Task: estimate the scalar-relativistic Hartree-Fock result for the isolated neutral H–V diatomic system (lowest-energy electronic solution found, vs. two non-interacting atoms) (remark: not checked against measurements).
Answer: interaction energy ΔE$_{int}$ at 0.6 Å 39.05 eV, interaction energy ΔE$_{int}$ at 0.7 Å 23.85 eV, interaction energy ΔE$_{int}$ at 0.8 Å 15.23 eV, interaction energy ΔE$_{int}$ at 0.9 Å 9.617 eV, interaction energy ΔE$_{int}$ at 1 Å 5.813 eV and interaction energy ΔE$_{int}$ at 1.1 Å 3.185 eV

Q: What does scalar-relativistic r2SCAN give for the isolated neutral Si–Bi diatomic system (lowest-energy electronic solution found, vs. two non-interacting atoms) (remark: not checked against measurements; lacks spin-orbit coupling, which matters here)?
A: The interaction energy ΔE$_{int}$ at 1.6 Å is 10.68 eV, the interaction energy ΔE$_{int}$ at 1.8 Å is 2.649 eV, the interaction energy ΔE$_{int}$ at 2 Å is -0.936 eV and the interaction energy ΔE$_{int}$ at 2.2 Å is -2.223 eV.

Q: What does scalar-relativistic LDA give for the isolated neutral Ba–Pt diatomic system (lowest-energy electronic solution found, vs. two non-interacting atoms) (remark: not checked against measurements)?
A: The interaction energy ΔE$_{int}$ at 0.4 Å is 9064.8 eV, the interaction energy ΔE$_{int}$ at 0.45 Å is 6330.5 eV, the interaction energy ΔE$_{int}$ at 0.5 Å is 4573.9 eV, the interaction energy ΔE$_{int}$ at 0.6 Å is 2533.7 eV, the interaction energy ΔE$_{int}$ at 0.7 Å is 1455.0 eV and the interaction energy ΔE$_{int}$ at 0.8 Å is 872.1 eV.

Q: What does scalar-relativistic MP2 give for the isolated neutral Li–Cl diatomic system (lowest-energy electronic solution found, vs. two non-interacting atoms) (remark: not checked against measurements)?
A: The interaction energy ΔE$_{int}$ at 0.9 Å is 29.31 eV, the interaction energy ΔE$_{int}$ at 1 Å is 19.65 eV, the interaction energy ΔE$_{int}$ at 1.1 Å is 12.02 eV, the interaction energy ΔE$_{int}$ at 1.2 Å is 6.378 eV, the interaction energy ΔE$_{int}$ at 1.3 Å is 2.381 eV and the interaction energy ΔE$_{int}$ at 1.4 Å is -0.367 eV.

Q: What does scalar-relativistic r2SCAN give for an isolated pair of neutral H and Pt atoms (lowest electronic state found, relative to the separate atoms) (remark: not checked against measurements; lacks spin-orbit coupling, which matters here)?
A: The interaction energy ΔE$_{int}$ at 1 Å is 4.098 eV, the interaction energy ΔE$_{int}$ at 1.1 Å is 0.409 eV, the interaction energy ΔE$_{int}$ at 1.2 Å is -1.735 eV and the interaction energy ΔE$_{int}$ at 1.3 Å is -2.911 eV.

Q: What does scalar-relativistic PBE0 give for an isolated pair of neutral La and Tl atoms (lowest electronic state found, relative to the separate atoms) (remark: not checked against measurements; lacks spin-orbit coupling, which matters here)?
A: The interaction energy ΔE$_{int}$ at 2 Å is 7.214 eV, the interaction energy ΔE$_{int}$ at 2.2 Å is 2.741 eV, the interaction energy ΔE$_{int}$ at 2.4 Å is 0.533 eV, the interaction energy ΔE$_{int}$ at 2.6 Å is -0.708 eV and the interaction energy ΔE$_{int}$ at 2.8 Å is -1.296 eV.

Task: estimate the scalar-relativistic LDA result for the isolated neutral O–La diatomic system (lowest-energy electronic solution found, vs. two non-interacting atoms) (remark: not checked against measurements).
Answer: interaction energy ΔE$_{int}$ at 0.2 Å 8107.4 eV, interaction energy ΔE$_{int}$ at 0.25 Å 4975.5 eV, interaction energy ΔE$_{int}$ at 0.3 Å 3280.9 eV, interaction energy ΔE$_{int}$ at 0.4 Å 1618.1 eV, interaction energy ΔE$_{int}$ at 0.45 Å 1164.5 eV and interaction energy ΔE$_{int}$ at 0.5 Å 852.5 eV

Q: What does scalar-relativistic Hartree-Fock give for the isolated neutral Cu–La diatomic system (lowest-energy electronic solution found, vs. two non-interacting atoms) (remark: not checked against measurements)?
A: The interaction energy ΔE$_{int}$ at 0.3 Å is 9730.1 eV, the interaction energy ΔE$_{int}$ at 0.35 Å is 6550.3 eV, the interaction energy ΔE$_{int}$ at 0.4 Å is 4574.5 eV, the interaction energy ΔE$_{int}$ at 0.45 Å is 3202.2 eV, the interaction energy ΔE$_{int}$ at 0.5 Å is 2291.5 eV and the interaction energy ΔE$_{int}$ at 0.6 Å is 1267.6 eV.

Task: estimate the scalar-relativistic MP2 result for an isolated pair of neutral Y and Cd atoms (lowest electronic state found, relative to the separate atoms) (remark: not checked against measurements; less sure, as one determinant describes the pair poorly).
Answer: interaction energy ΔE$_{int}$ at 2.4 Å 1.412 eV

Q: What does scalar-relativistic Hartree-Fock give for the isolated neutral Cl–Tl diatomic system (lowest-energy electronic solution found, vs. two non-interacting atoms) (remark: not checked against measurements; lacks spin-orbit coupling, which matters here)?
A: The interaction energy ΔE$_{int}$ at 1 Å is 160.4 eV, the interaction energy ΔE$_{int}$ at 1.1 Å is 105.6 eV, the interaction energy ΔE$_{int}$ at 1.2 Å is 70.59 eV, the interaction energy ΔE$_{int}$ at 1.3 Å is 47.23 eV, the interaction energy ΔE$_{int}$ at 1.4 Å is 31.25 eV and the interaction energy ΔE$_{int}$ at 1.5 Å is 20.17 eV.

Task: estimate the scalar-relativistic LDA result for an isolated pair of neutral P and In atoms (lowest electronic state found, relative to the separate atoms) (remark: not checked against measurements).
Answer: interaction energy ΔE$_{int}$ at 2 Å -1.368 eV and interaction energy ΔE$_{int}$ at 2.2 Å -2.286 eV

Q: What does scalar-relativistic CCSD(T) give for the isolated neutral Cu–I diatomic system (lowest-energy electronic solution found, vs. two non-interacting atoms) (remark: not checked against measurements)?
A: The interaction energy ΔE$_{int}$ at 1.8 Å is 0.697 eV, the interaction energy ΔE$_{int}$ at 2 Å is -2.008 eV and the interaction energy ΔE$_{int}$ at 2.2 Å is -2.907 eV.

Task: estimate the scalar-relativistic MP2 result for the isolated neutral Zn–Kr diatomic system (lowest-energy electronic solution found, vs. two non-interacting atoms) (remark: not checked against measurements).
Answer: interaction energy ΔE$_{int}$ at 2.4 Å 1.073 eV, interaction energy ΔE$_{int}$ at 2.6 Å 0.621 eV, interaction energy ΔE$_{int}$ at 2.8 Å 0.348 eV, interaction energy ΔE$_{int}$ at 3 Å 0.185 eV, interaction energy ΔE$_{int}$ at 3.25 Å 0.073 eV and interaction energy ΔE$_{int}$ at 3.5 Å 0.018 eV

Task: estimate the scalar-relativistic ωB97M-V result for the isolated neutral Ne–S diatomic system (lowest-energy electronic solution found, vs. two non-interacting atoms) (remark: not checked against measurements).
Answer: interaction energy ΔE$_{int}$ at 1.4 Å 6.013 eV, interaction energy ΔE$_{int}$ at 1.5 Å 4.267 eV, interaction energy ΔE$_{int}$ at 1.6 Å 3.157 eV, interaction energy ΔE$_{int}$ at 1.8 Å 2.010 eV, interaction energy ΔE$_{int}$ at 2 Å 1.223 eV and interaction energy ΔE$_{int}$ at 2.2 Å 0.586 eV

Q: What does scalar-relativistic PBE0 give for the isolated neutral Zr–Ta diatomic system (lowest-energy electronic solution found, vs. two non-interacting atoms) (remark: not checked against measurements)?
A: The interaction energy ΔE$_{int}$ at 0.8 Å is 589.2 eV, the interaction energy ΔE$_{int}$ at 0.9 Å is 355.8 eV and the interaction energy ΔE$_{int}$ at 1 Å is 216.5 eV.

Task: estimate the scalar-relativistic PBE0 result for the isolated neutral Mo–Rh diatomic system (lowest-energy electronic solution found, vs. two non-interacting atoms) (remark: not checked against measurements).
Answer: interaction energy ΔE$_{int}$ at 0.7 Å 915.5 eV, interaction energy ΔE$_{int}$ at 0.8 Å 534.1 eV, interaction energy ΔE$_{int}$ at 0.9 Å 311.5 eV, interaction energy ΔE$_{int}$ at 1 Å 184.8 eV, interaction energy ΔE$_{int}$ at 1.1 Å 110.5 eV and interaction energy ΔE$_{int}$ at 1.2 Å 65.71 eV

Q: What does scalar-relativistic r2SCAN give for an isolated pair of neutral Ne and Cd atoms (lowest electronic state found, relative to the separate atoms) (remark: not checked against measurements)?
A: The interaction energy ΔE$_{int}$ at 0.2 Å is 8862.8 eV, the interaction energy ΔE$_{int}$ at 0.25 Å is 5451.8 eV, the interaction energy ΔE$_{int}$ at 0.3 Å is 3573.2 eV, the interaction energy ΔE$_{int}$ at 0.35 Å is 2478.8 eV, the interaction energy ΔE$_{int}$ at 0.4 Å is 1786.8 eV and the interaction energy ΔE$_{int}$ at 0.45 Å is 1301.4 eV.

Task: estimate the scalar-relativistic PBE0 result for an isolated pair of neutral Ni atoms (lowest electronic state found, relative to the separate atoms) (remark: not checked against measurements).
Answer: interaction energy ΔE$_{int}$ at 0.25 Å 8297.4 eV, interaction energy ΔE$_{int}$ at 0.3 Å 5366.1 eV, interaction energy ΔE$_{int}$ at 0.35 Å 3665.5 eV, interaction energy ΔE$_{int}$ at 0.4 Å 2521.8 eV, interaction energy ΔE$_{int}$ at 0.45 Å 1720.2 eV and interaction energy ΔE$_{int}$ at 0.5 Å 1198.6 eV

Q: What does scalar-relativistic r2SCAN give for an isolated pair of neutral V and Pb atoms (lowest electronic state found, relative to the separate atoms) (remark: not checked against measurements; r2SCAN's free V atom has a configuration that isn't the lowest in CCSD(T); lacks spin-orbit coupling, which matters here)?
A: The interaction energy ΔE$_{int}$ at 1.6 Å is 16.15 eV, the interaction energy ΔE$_{int}$ at 1.8 Å is 6.296 eV, the interaction energy ΔE$_{int}$ at 2 Å is 1.666 eV, the interaction energy ΔE$_{int}$ at 2.2 Å is -0.290 eV and the interaction energy ΔE$_{int}$ at 2.4 Å is -1.244 eV.

Task: estimate the scalar-relativistic r2SCAN result for the isolated neutral Li–Cd diatomic system (lowest-energy electronic solution found, vs. two non-interacting atoms) (remark: not checked against measurements).
Answer: interaction energy ΔE$_{int}$ at 0.1 Å 9665.1 eV, interaction energy ΔE$_{int}$ at 0.125 Å 6659.3 eV, interaction energy ΔE$_{int}$ at 0.15 Å 4837.7 eV, interaction energy ΔE$_{int}$ at 0.2 Å 2866.8 eV, interaction energy ΔE$_{int}$ at 0.25 Å 1854.8 eV and interaction energy ΔE$_{int}$ at 0.3 Å 1239.9 eV

Task: estimate the scalar-relativistic Hartree-Fock result for the isolated neutral He–Tc diatomic system (lowest-energy electronic solution found, vs. two non-interacting atoms) (remark: not checked against measurements).
Answer: interaction energy ΔE$_{int}$ at 1.3 Å 6.528 eV, interaction energy ΔE$_{int}$ at 1.4 Å 4.661 eV, interaction energy ΔE$_{int}$ at 1.5 Å 3.407 eV, interaction energy ΔE$_{int}$ at 1.6 Å 2.596 eV, interaction energy ΔE$_{int}$ at 1.8 Å 1.589 eV and interaction energy ΔE$_{int}$ at 2 Å 1.053 eV

Task: estimate the scalar-relativistic ωB97M-V result for an isolated pair of neutral P and Rb atoms (lowest electronic state found, relative to the separate atoms) (remark: not checked against measurements).
Answer: interaction energy ΔE$_{int}$ at 0.2 Å 10362.2 eV, interaction energy ΔE$_{int}$ at 0.25 Å 6383.1 eV, interaction energy ΔE$_{int}$ at 0.3 Å 4153.7 eV, interaction energy ΔE$_{int}$ at 0.35 Å 2851.1 eV, interaction energy ΔE$_{int}$ at 0.4 Å 2050.7 eV and interaction energy ΔE$_{int}$ at 0.45 Å 1520.8 eV

Q: What does scalar-relativistic PBE0 give for the isolated neutral C–Br diatomic system (lowest-energy electronic solution found, vs. two non-interacting atoms) (remark: not checked against measurements)?
A: The interaction energy ΔE$_{int}$ at 1.5 Å is -1.896 eV and the interaction energy ΔE$_{int}$ at 1.6 Å is -3.031 eV.

Q: What does scalar-relativistic CCSD(T) give for the isolated neutral Tc–Pd diatomic system (lowest-energy electronic solution found, vs. two non-interacting atoms) (remark: not checked against measurements)?
A: The interaction energy ΔE$_{int}$ at 0.9 Å is 324.2 eV, the interaction energy ΔE$_{int}$ at 1 Å is 195.4 eV, the interaction energy ΔE$_{int}$ at 1.1 Å is 119.4 eV, the interaction energy ΔE$_{int}$ at 1.2 Å is 73.21 eV, the interaction energy ΔE$_{int}$ at 1.3 Å is 44.83 eV and the interaction energy ΔE$_{int}$ at 1.4 Å is 27.36 eV.